First-principles data

LuO4Sb (P21/c) by DFT (r2SCAN) → crystallographic density Dx 7.875 g/cm³, avg. NN distance rNN 2.004 Å, cell parameter a 5.814 Å, lattice constant b 4.859 Å, lattice constant c 5.726 Å, β angle of the conventional unit cell 109.9 degrees
W3Mo6Mn2Cr (Imm2) by MACE-MPA-0 (machine-learned potential) → shear modulus (VRH average) 111.4 GPa, Young's modulus (Voigt–Reuss–Hill average) 294.7 GPa, max. Γ phonon freq. (computed cell) 263.5 cm⁻¹, mixing energy relative to WMo2Cr and WMo2Mn in the F-43m structure -5.472 meV/atom, Poisson's ratio from the Hill-averaged bulk and shear moduli 0.322, polycrystalline longitudinal elastic wave velocity vl 5.949 km s⁻¹
PdV (P4/nmm) by r2SCAN+rVV10 → average volume per atom 14.0 A^3/atom
Cl2Se2Th (C2/m), +3% biaxial strain in the (001) plane, other dimensions held by r2SCAN+D3(BJ) → lowest ω_opt(Γ) (< 0 if imaginary) 24.02 cm⁻¹
NbAu2Zn3 (P4/mmm) by DFT (PBEsol) → formation energy per atom -0.17 eV atom⁻¹
Cd5Ni4Pd2Zn (I4/mmm) by rev-vdW-DF2 → electronic density of states near the Fermi level (within about 0.4 eV) 0.432 states/eV per atom
AsIn4P2Sb (I-4) by GFN1-xTB (tight binding) → shear modulus (VRH average) 14.90 GPa, Young's modulus (Voigt–Reuss–Hill average) 41.24 GPa, C11 74.27 GPa, C12 51.54 GPa, C13 52.12 GPa, C33 72.26 GPa
AuCdCuGeS3Te (P1) by PET-OMat-S (machine-learned potential) → shear modulus (VRH average) 17.69 GPa, Young's modulus (Voigt–Reuss–Hill average) 46.40 GPa, max. Γ phonon freq. (computed cell) 333.1 cm⁻¹, mixing energy relative to Cu2CdGeS3Te and Au2CdGeS3Te in the Cm structure 4.415 meV/atom, Poisson's ratio from the Hill-averaged bulk and shear moduli 0.311, polycrystalline longitudinal elastic wave velocity vl 3.329 km s⁻¹